DFT results

Within transition-state theory on ωB97M-V//r2SCAN+rVV10, bis(2,4-dimethylpentadienyl)ruthenium adsorbed on a full inhibitor layer of bis(dimethylamino)dimethylsilane (bound by SiMe2(NMe2)2 + H* → SiC4H12N* + C2H7N; 2.1 per nm²), less one molecule per cell, on amorphous SiO2 with 4.1 OH per nm² (1.45 nm² cell, gas at 10 Pa) (remark: not checked against measurements; one patch of a glass that a learned potential made; the reference layer relaxed to a lower form; the slab has a lower form; with estimated vibrations) is found to have a log10 of the equilibrium fractional coverage by the intact molecule, ignoring reactions (250 °C) of -7.4. Trichloro(cyclopentadienyl)hafnium adsorbed on a full inhibitor layer of (dimethylamino)trimethylsilane (bound by SiMe3(NMe2) + H* → SiC3H9* + C2H7N; 2.5 per nm²), less one molecule per cell, on amorphous HfO2 with 6.7 OH per nm² (1.19 nm² cell, gas at 10 Pa) was studied in transition-state theory on rev-vdW-DF2//r2SCAN+rVV10 (remark: not checked against measurements; one patch of a glass that a learned potential made; with estimated vibrations), where its log10 of the equilibrium fractional coverage by the intact molecule, ignoring reactions (250 °C) equals -6.4. Within transition-state theory on rev-vdW-DF2//r2SCAN+rVV10, (dimethylamino)trimethylsilane adsorbed on bare Pt(111) (1.07 nm² cell, gas at 10 Pa) (remark: this method missed its lab check on desorption; its electronic state is in doubt) is found to have a log10 of the equilibrium fractional coverage by the intact molecule, ignoring reactions (250 °C) of -3.4. Within transition-state theory on r2SCAN+rVV10, tetrakis(dimethylamido)hafnium adsorbed on a full inhibitor layer of 3-hexyne (bound by hexyne → C6H9* + ½ H2; 3.4 per nm²), less one molecule per cell, on pristine W(110) (1.48 nm² supercell, gas pressure 10 Pa) (remark: not checked against measurements; with estimated vibrations) is found to have a log10 of the equilibrium fractional coverage by the intact molecule, ignoring reactions (250 °C) of -7.6. SiH4 adsorbed on OH-terminated amorphous Al2O3 (7.2 OH nm⁻²) (1.11 nm² supercell, gas pressure 10 Pa) was studied in transition-state theory on optB88-vdW//r2SCAN+rVV10 (remark: not checked against measurements; includes a surface proton's move; one patch of a glass that a learned potential made; the slab has a lower form), where its log10 of the equilibrium fractional coverage by the intact molecule, ignoring reactions (250 °C) equals -6.7. MoCl5 adsorbed on a full inhibitor layer of aniline (bound by aniline + OH* → C6H6N* + H2O; 4.2 per nm²), less one molecule per cell, on OH-covered Cu2O(100) (5.6 bridging OH per nm²), a model for native Cu oxide (1.43 nm² supercell, gas pressure 10 Pa) was studied in transition-state theory on rev-vdW-DF2//r2SCAN+rVV10 (remark: not checked against measurements; the adsorbed precursor is ionized, so this holds only at about one per cell; with estimated vibrations), where its log10 of the equilibrium fractional coverage by the intact molecule, ignoring reactions (400 °C) equals -2.7. Within transition-state theory on HSE06-D3(BJ)//r2SCAN+rVV10, MoCl5 adsorbed on a full inhibitor layer of ethanol (bound by EtOH + OH* → C2H5O* + H2O; 4.7 per nm²), less one molecule per cell, on amorphous Ta2O5 with 4.7 OH per nm² (1.27 nm² cell, gas at 10 Pa) (remark: not checked against measurements; it binds more strongly between the inhibitors; one patch of a glass that a learned potential made; rates may be too high at low temperature; the slab has a lower form; with estimated vibrations) is found to have a log10 of the equilibrium fractional coverage by the intact molecule, ignoring reactions (400 °C) of -4.5. (cyclopentadienyl)indium adsorbed on pristine Mo(110) (1.12 nm² supercell, gas pressure 10 Pa) was studied in transition-state theory on r2SCAN+rVV10 (remark: the adsorbed molecule has a nearly broken bond), where its log10 of the equilibrium fractional coverage by the intact molecule, ignoring reactions (250 °C) equals 0.0. Within transition-state theory on r2SCAN+rVV10, tricarbonyl(trimethylenemethane)ruthenium adsorbed on a full inhibitor layer of butylamine (bound by BuNH2 → C4H10N* + ½ H2; 6.1 per nm²), less one molecule per cell, on bare Cu(111) (1.48 nm² cell, gas at 10 Pa) (remark: not checked against measurements; with estimated vibrations) is found to have a log10 of the equilibrium fractional coverage by the intact molecule, ignoring reactions (250 °C) of -9.4. Within transition-state theory on optB88-vdW//r2SCAN+rVV10, (1,3-cyclohexadiene)(p-cymene)ruthenium adsorbed on NH2/NH-terminated amorphous Si3N4 (4.3 NH2/nm², 4.3 NH/nm²) (1.16 nm² supercell, gas pressure 10 Pa) (remark: not checked against measurements; one patch of a glass that a learned potential made; the slab has a lower form) is found to have a log10 of the equilibrium fractional coverage by the intact molecule, ignoring reactions (250 °C) of -3.7. 1,2,4-triazole adsorbed on pristine Ru(0001) (1.01 nm² supercell, gas pressure 10 Pa) was studied in transition-state theory on rev-vdW-DF2//r2SCAN+rVV10 (remark: this method missed its lab check on desorption), where its log10 of the equilibrium fractional coverage by the intact molecule, ignoring reactions (250 °C) equals -1.5. Tricarbonyl(cycloheptatriene)molybdenum adsorbed on bare (100) face of TiN (1.16 nm² supercell, gas pressure 10 Pa) was studied in transition-state theory on rev-vdW-DF2//r2SCAN+rVV10 (remark: not checked against measurements; the adsorbed molecule has a nearly broken bond), where its log10 of the equilibrium fractional coverage by the intact molecule, ignoring reactions (250 °C) equals 0.0. Mo(CO)6 adsorbed on AlN(0001) with three NH2 and one NH3 per four surface Al atoms (1.00 nm² supercell, gas pressure 10 Pa) was studied in transition-state theory on HSE06-D3(BJ)//r2SCAN+rVV10 (remark: not checked against measurements; the polar slab has an unscreened field), where its log10 of the equilibrium fractional coverage by the intact molecule, ignoring reactions (250 °C) equals -8.9. Within transition-state theory on HSE06-D3(BJ)//r2SCAN+rVV10, MoF6 adsorbed on amorphous Si2N2O with 1.7 NH2, 3.4 OH and 3.4 NH per nm² (1.18 nm² cell, gas at 10 Pa) (remark: not checked against measurements; includes a surface proton's move; one patch of a glass that a learned potential made; the slab has a lower form) is found to have a log10 of the equilibrium fractional coverage by the intact molecule, ignoring reactions (250 °C) of -3.6. MoCl5 adsorbed on a full inhibitor layer of acetic acid (bound by AcOH + OH* → C2H3O2* + H2O; 3.8 per nm²), less one molecule per cell, on amorphous RuO2 film on Ru(0001) bearing 3.8 OH/nm² (model of the native oxide on Ru) (1.57 nm² supercell, gas pressure 10 Pa) was studied in transition-state theory on optB88-vdW//r2SCAN+rVV10 (remark: not checked against measurements; its electronic state is in doubt; one patch of a glass that a learned potential made; the reference layer relaxed to a lower form; with estimated vibrations), where its log10 of the equilibrium fractional coverage by the intact molecule, ignoring reactions (400 °C) equals -1.6. Within transition-state theory on ωB97M-V//r2SCAN+rVV10, tricarbonyl(trimethylenemethane)ruthenium adsorbed on hydroxylated monoclinic ZrO2(-111) facet bearing 4.5 bridging OH groups per square nanometer (1.33 nm² supercell, gas pressure 10 Pa) (remark: not checked against measurements) is found to have a log10 of the equilibrium fractional coverage by the intact molecule, ignoring reactions (250 °C) of -6.4.